formula & space group & case & theory & remark & result & expt. \\
\hline
CaF₂ & Fm-3m & - & PET-OMAD-S (machine-learned potential) & - & isotropic average of the lattice thermal conductivity tensor at 300 K 9.033 W m⁻¹ K⁻¹; direction-averaged lattice contribution to the thermal conductivity at 300 K with every element isotopically pure 9.077 W m⁻¹ K⁻¹ & thermal conductivity 10 W/(m K) (fluorite, 273 K) \\
Hf₆MoWCo₄ & I4/mmm & - & HSE06 hybrid DFT & - & formation enthalpy 0.0 eV/atom & - \\
ZrGeO₄ & I4₁/a & +3% biaxial strain parallel to (001) & DD-r²SCANH & - & calculated Eg (direct) 6.249 eV & - \\
Rb₂I₂BrCl & Cm & SL with (m, n) = (1, 1) & r2SCAN meta-GGA & doubtful & mh* (harmonic average over directions) 2.354 m₀ & - \\